Simulation summary

formula  symmetry  case  method  remark  result
intermediate on the gas-phase ligand-exchange pathway TaI₅ + Al(N(CH₃)₂)3 -> Ta(N(CH₃)₂)I4 + Al(N(CH₃)₂)2I  -  spin multiplicity 1, containing both the breaking and the forming bonds  PW6B95-D3(BJ)//ωB97X-D3(BJ)  not checked against measurements  relative enthalpy at 298 K (vs. separated reactants) -130.5 kJ mol⁻¹
Al₃Ir  P6₃/mmc, No. 194  unsupported 0.39-nm-thick nanosheet with (0001) faces, made, 3 atomic layers, Al termination on both faces, as-cut d_12 = 1.32 Å to the mixed Al/Ir subsurface layer  RPBE on rescaled r²SCAN geometries  not checked against measurements; run without spin, though it may be magnetic  formation energy per atom relative to the parent bulk crystal at 0 K 0.757 eV atom⁻¹; effective surface energy γ_eff at 0 K (excess energy per nominal area) 1.50 J m-2
isolated slab with 6 metal-atom layers built from bulk antipolar Pbca HfO₂ in the (001) orientation  -  Miller indices on a 10.0 × 5.2 × 5.0 Å lattice, bare, 1 Si dopant(s) on Hf sites per 52 Å², dopants in cation layer 2  one-shot HSE06 on r²SCAN+rVV10 orbitals and geometries  the same calculation in r2SCAN+rVV10 missed its lab check; includes a lasting rearrangement of the host  silicon segregation energy ΔE_seg (zero at the film center, negative = more stable) -1.386 eV per Si
hydroxylated hexagonal La2O3(0001), with 10.0 OH per nm²  -  reaction O-La(iPrCp)2* + H2O → O-La(iPrCp)(OH)* + iPrCpH (co-reactant's ligand exchange; following O-H* + La(iPrCp)3 → O-La(iPrCp)2* + iPrCpH; the grafted La is bonded to one O and two OH of the surface), 1.20 nm² cell  RPBE//r²SCAN+rVV10  not checked against measurements  pre-reaction adsorption energy, negative when bound -0.17 eV; reaction energy after desorption of the gaseous product, relative to the separated reactants -0.24 eV; reaction energy at the most stable site found, from separated reactants to separated products -0.53 eV; energy change from separated reactants to products still adsorbed on the surface 0.13 eV; desorption energy E_des (gaseous product) -0.37 eV
oxidation of the In–P bond in the InP cluster model In(OH)₂(H₂O)-PH₂ by H₂O₂ in aqueous solution  -  1 M etchant, +4 explicit H2O, multi-step oxidation  ωB97M-V/SMD//B3LYP-D4  this method missed its lab check; probably too high, as this functional overestimates saddles with a long O-O bond; includes the metal's uptake of water; the metal may hold too few waters  electronic energy of the first transition state relative to the separated reactants (P-O forms, O-O breaks and 2 H transfers) 48.2 kJ/mol
ordered In₀.₂₅Al₀.₇₅As  P4̄3m, No. 215  substitutional Ca impurity at the Al site (CaAl), alloy with ordered site occupancies  HSE06 hybrid DFT  -  shortest Ca–As separation, defect charge 0 2.77 Å; Ca displacement from the ideal lattice site, charge state 0 0.33 Å; shortest Ca–As separation, defect charge -1 2.75 Å; Ca displacement from the ideal lattice site, charge state -1 0.03 Å
bare GaN(101̄0)  -  band of the Hf-N stretch of N bonded to two C and Hf (mixed with the rock of CH3 bonded to N; one mode per cell) at the reacting site after the step Hf(NMe2)4 → Hf(NMe2)3* + NMe2*, cell area 1.0 nm²  r²SCAN+rVV10  the product may have lower forms  harmonic frequency 513 cm-1; harmonic frequency of the deuterated isotopologue (D replacing H) 456 cm-1
alpha-Al₂O₃  -  Zn–Zr defect pair (ZnAl–ZrAl), charge -1, spin 1/2, about C1 symmetry, nucleus: O with 3 Al at 1.82 to 1.94 Å and 1 Zr at 2.09 Å, 2.09 Å from the atom with the most spin  HSE06 hybrid DFT  -  a_iso(¹⁷O) 1.58 MHz; anisotropic part b of the ¹⁷O hyperfine interaction (A∥ = a_iso + 2b) -5.08 MHz; C_Q(¹⁷O) -2.70 MHz; asymmetry parameter of the electric-field-gradient (EFG) tensor 0.85; spin-up minus spin-down electron count in the atom's Voronoi cell 0.061 electrons; local p-channel spin population (PAW-sphere projection) 0.012 electrons
C-type Dy2O3  -  copper dopant on a dysprosium site, 8a site, CN = 6 (O), d_avg = 2.28 Å  r²SCAN with HSE06 band edges  this method missed its lab check on levels  zero-phonon line energy E_ZPL for capture of a hole by the defect with charge -2 3.27 eV; relaxation energy for hole capture in charge state -2 1.50 eV; classical activation energy for non-radiative capture of a hole by the defect with charge -2 0.52 eV
CuBe  Pm3̄m, No. 221  tensile axis ∥ [110], all other σ_ij = 0  r2SCAN meta-GGA  this method missed its lab check; in r2SCAN an instability sets in before the peak  ideal tensile strength (first maximum of the true stress) 31.6 GPa; normalised ideal strength σ_id/E 0.144
Ir(111), with a quarter layer of O in fcc hollows (2×2)  -  surface Ir atom (bonded to 9 Ir, and to 2 C of the adsorbate; 1.0 Å below the adsorbate-free surface's top heavy atom) beside intact adsorbed CpH, coverage 0.98 per nm²  r²SCAN on r²SCAN+rVV10 geometries  a bond of the surface opens  Bader atomic charge q(Ir) in the electronic ground state 0.06 e; Q_Bader of Ir (final state, incl. core-hole charge) -0.10 e
HCOOH* → CHOH* + O* on Mo(110) already carrying 2.7 × 10¹⁴ CH₂CHCH₂/cm²  -  surface cell area 1.12 nm²  rev-vdW-DF2  this method missed its lab check on clean surfaces' barriers; any barrier to entering the layer is left out  transition-state energy referenced to the vapour-phase reactant -1.08 eV
C-type Y₂O₃  -  substitutional vanadium impurity at the Y site, Y site with 6 O ligands, mean bond length 2.28 Å, net spin moment 1 μB when the charge is +3 and 0 μB when it is +2  HSE06 hybrid DFT  such values missed their lab check  effective phonon energy at charge +3, +3/+2 configuration coordinate 30 meV; ΔE_rel at q = +2, initial geometry q = +3 1.35 eV; Huang–Rhys S of the final charge state +2 after a vertical transition at the geometry of charge state +3 38; effective phonon energy at charge +2, +3/+2 configuration coordinate 31 meV; photoluminescence linewidth at 0 K for recombination of a conduction-band electron with the defect in charge state +3 0.55 eV
TiSi  Pnma  In migration by the interstitial mechanism, axes b < c < a  optB86b-vdW on r²SCAN geometries  not checked against measurements  diffusion barrier along [100] 2.05 eV; barrier to long-range 3D migration 2.62 eV; transition-state solution energy of In, highest saddle, vs. elemental bulk In 7.75 eV; ΔE (true interstitial − most stable form, on a host atom's site) 1.75 eV; migration barrier for purely interstitial diffusion, without occupying a host lattice site 0.88 eV
Al₆Re  Cmcm, No. 63  0.2 at.% Al-rich  RPBE + dilute-defect thermodynamics  the same calculation in r2SCAN missed its lab check on diffusion in compounds; a lower path may exist  effective activation energy of Re interstitial diffusion along the c axis at 300 °C (formation + migration) 5.38 eV
amorphous In-Zn oxide (In:Zn = 1:2)  -  Zn atom (bonded to 4 O; 3.61 Å from the defect) at interstitial H (charge -1; as H on metal; nearest metals Zn at 1.7 Å, Zn at 1.8 Å, In at 2.9 Å, Zn at 3.0 Å and Zn at 3.2 Å)  r2SCAN meta-GGA  not checked against measurements; a learned potential made the glass; usually not the lowest form at this charge; without the cell's charged background, about 0.2 eV higher per unit of positive charge; with the core hole its sign may differ  initial-state Zn 1s core-level shift (CLS) from the mean Zn binding energy in the defect-free film -0.11 eV; initial-state contribution to the Zn 1s binding energy shift, referenced to the same atom with no defect present -0.03 eV
single hydrogen atom on the (100) face of tungsten  -  -  transition-state theory on r²SCAN+rVV10  this method missed its lab check on barriers; a lower route may have been missed; the slab's magnetism may be an artefact  jump rate per path in the next-easiest direction after the easiest at 25 °C 1200 s⁻¹; jump rate per path in the next-easiest direction after the easiest at 100 °C 140000 s⁻¹; jump rate per path in the next-easiest direction after the easiest at 250 °C 3.5e+07 s⁻¹; jump rate per path in the next-easiest direction after the easiest at 400 °C 7.6e+08 s⁻¹
NiF₂(110) slab  -  reaction Ni* + 2 F* + H(Me2amd)(g) → Ni vacancy + NiF(Me2amd)(g) + HF(g) (Me2amd = N,N'-dimethylacetamidinate) at a top Ni atom (originally bonded to 5 F), 1.20 nm² surface cell  r²SCAN+rVV10  this method missed its lab check on which materials etch  energy of the overall reaction per atom removed 5.19 eV
a 5-atom Mg cluster on bare Ge(100), with buckled dimers (p(2×2))  -  lowest form found, unreacted with the surface  DFT (PBEsol)  the same calculation in r2SCAN+rVV10 missed its lab check; an atom lies within the surface; a larger cell may hold a lower, longer shape; the flat form isn't level  energy per atom to break the cluster up completely into isolated adatoms on the surface 0.17 eV; energy per atom above the bulk-metal reference -0.23 eV; per-atom atomization energy of the supported cluster, to free atoms and the bare surface 1.95 eV; splitting energy into 3-atom + 2-atom adsorbed clusters 0.60 eV
a Ge dangling bond (backed by two Si and one Ge) near the interface of SiO2 on relaxed Si0.75Ge0.25(001)  -  0.9 Å into the Si0.75Ge0.25 from interface 1, total charge 0, reaction: Ge• + HF → Ge-F + H  r²SCAN+rVV10  one path at one site in one model; the released atom ends up bonded, not free; the products have a lower arrangement; not checked against measurements  energy of the reaction-path end point relative to the neutral dangling bond and HF at infinite separation 0.04 eV
H-terminated GaN(0001) apart from the reaction site  -  reaction NH3(g) + CH3* → NH2* + CH4(g) (exchange with a surface group; the molecule's H atom bonds to the surface group's C atom, and the rest of the molecule stays on the surface) at a surface Al atom next to Ga, H coverage of 3/4 monolayer, adjacent Ga-H group, surface supercell of 1.05 nm²  transition-state theory on RPBE//r²SCAN+rVV10  not checked against measurements  decadic logarithm of the rate per available site in 1/s, from the gas phase over the barrier, at 1 Torr and 700 °C 1.6; decadic logarithm of the rate per available site in 1/s, from the gas phase over the barrier, at 1 Torr and 900 °C 1.7; decadic logarithm of the rate per available site in 1/s, from the gas phase over the barrier, at 1 Torr and 1100 °C 1.8; common logarithm of the rate constant in s⁻¹ for the adsorbed reactant to cross the barrier at 700 °C 7.2; common logarithm of the rate constant in s⁻¹ for the adsorbed reactant to cross the barrier at 900 °C 8.2; common logarithm of the rate constant in s⁻¹ for the adsorbed reactant to cross the barrier at 1100 °C 8.9
TiSi₂  Cmcm, No. 63  Ru diffusion by exchange with a vacancy, Ti-site substitution plus Ti vacancy, a < c < b cell convention  PBEsol on r²SCAN geometries  the same calculation in r2SCAN missed its lab check; an upper bound  E_a for diffusion at constant c_v 4.36 eV
diamond cubic Si  Fd-3m  Te on Si's site next to interstitial O, net spin 1 μB at charge +1 and 0 μB at charge 0  HISS  depends on the cell's size; such values missed their lab check  ΔE_rel at q = +1, initial geometry q = 0 0.01 eV; Huang–Rhys S of the final charge state +1 after a vertical transition at the geometry of charge state 0 0.50; effective phonon energy at charge +1, +1/0 configuration coordinate 25 meV; ΔE_rel at q = 0, initial geometry q = +1 0.01 eV; Huang–Rhys S of the final charge state 0 after a vertical transition at the geometry of charge state +1 0.48; effective phonon energy at charge 0, +1/0 configuration coordinate 24 meV
the gas-phase ligand exchange Hf(CH3)3Cl + Al(CH3)3 → Hf(CH3)4 + Al(CH3)2Cl  -  -  collision-limit rate theory on CCSD(T)//ωB97X-D3(BJ)  not checked against measurements; no saddle was found, and the real rate may be far lower  upper bound on log10(k_∞/cm³ molecule⁻¹ s⁻¹) at 100 °C -15.8; upper bound on log10(k_∞/cm³ molecule⁻¹ s⁻¹) at 200 °C -14.4; upper bound on log10(k_∞/cm³ molecule⁻¹ s⁻¹) at 300 °C -13.5; upper bound on log10(k_∞/cm³ molecule⁻¹ s⁻¹) at 400 °C -12.8
bare amorphous InGaZnO4  -  one impact of a neutral 35 eV Ar atom, incident along the normal, aimed at a point 0.1 Å from the middle of the widest gap between the top atoms, on a line that passes 1.13 Å from O 1.8 Å below the top and 1.83 Å from Zn 2.4 Å below the top, slab at 0 K  r²SCAN molecular dynamics  not checked against measurements; one trajectory, not a mean; a learned potential made the glass  kinetic energy of the scattered Ar 1.57 eV; reflected Ar energy as a percentage of its incident energy 4.5 %; angle between the outgoing direction of the reflected Ar and the surface normal 17 degrees; angular deflection of the scattered argon from its initial direction 163 degrees
a bilayer of ZrSSe (S-Zr-Se from the bottom) on PtSe2 sliding from AbC AbC to AbC BcA stacking  -  sites lettered from the bottom, anions in capitals, strained to a common lattice  rev-vdW-DF2  not checked against measurements; sensitive to the choice of valence shells  binding energy between the layers in AbC AbC stacking 20.23 meV Å⁻²; sliding barrier out of AbC AbC stacking 32.82 meV per unit cell; areal energy barrier to sliding, leaving the AbC AbC stacking configuration 2.749 meV Å⁻²; sliding barrier out of AbC BcA stacking 7.16 meV per unit cell; maximum restoring shear stress for interlayer sliding away from AbC AbC stacking 556 MPa
bare (111)-oriented rhodium surface  -  ordered monolayer of the alkyne C20H38 (R-C≡CH → RCC* + ½ H2, R = octadecyl), molecules packed at 4.6 per nm², 2 to a cell  rev-vdW-DF2  not checked against measurements  grafting energy per molecule from the vapour onto the ungrafted surface (favourable when negative) -3.51 eV; grafting energy per unit area from the vapour onto the ungrafted surface (negative = favourable) -16.1 eV/nm²; work function of the bare surface 5.46 eV
near-interface C dangling bond with three Si neighbours in SiO₂ on the polar 4H-SiC surfaces  -  0.8 Å into the 4H-SiC from interface 2, the C face, (000-1), of 4H-SiC against SiO2, total charge 0, reaction: C-H → bare C + H on a nearby anion  HSE06 hybrid DFT  one path at one site in one model; the products have a lower arrangement; this method missed its lab check  backward barrier 0.16 eV; E_FS − E_IS 2.46 eV
decomposition of adsorbed CH₃OH to adsorbed CH₃ and adsorbed OH on Hf/N-terminated HfN(100)  -  -  harmonic transition-state theory on RPBE//rev-vdW-DF2  -  decadic logarithm of the forward rate coefficient in s⁻¹ at 200 °C 5.9; decadic logarithm of the forward rate coefficient in s⁻¹ at 300 °C 7.3; decadic logarithm of the forward rate coefficient in s⁻¹ at 400 °C 8.2; log10(k_rev/s⁻¹) at 300 °C, per site at unit coverages -15.5; log10 of the reactive sticking probability at 300 °C -6.7
monoclinic ZrO2  P21/c  N on O's site next to Nb on Zr's site, charge +1, spin 1/2, on the O site with 3 Zr at a mean 2.09 Å, about C1 symmetry, nucleus: Zr with 6 O at 2.03 to 2.27 Å and 1 N at 2.25 Å, 2.25 Å from the atom with the most spin  r²SCAN on HSE06 geometries  not checked against measurements; this charge is never the stable one  quadrupole interaction constant eQV_zz/h for zirconium-91 -26.6 MHz
IrSi  Pnma, No. 62  substitutional Cd impurity at the Ir site (CdIr)  optB86b-vdW on r²SCAN geometries  not checked against measurements  defect formation energy of dissolved Cd, chemical potentials fixed by bulk Cd and bulk Ir 1.62 eV
α-phase Ga₂O₃ (space group R-3c) with 6.25% of the Ga atoms replaced by Zr (2.6×10²¹ cm⁻³)  -  neutral dopants arranged periodically, fixed undoped r2SCAN cell, without spin-orbit interaction  LAK on r²SCAN geometries  the same calculation in HSE06 missed its lab check; dopant states pin the Fermi level, so the carrier count is an estimate  optical effective mass along the c axis (undoped host, rigid bands, same electron concentration) 0.530 m_e; in-plane (⊥ c) electron optical mass for the rigid-band host at equal carrier concentration 0.496 m_e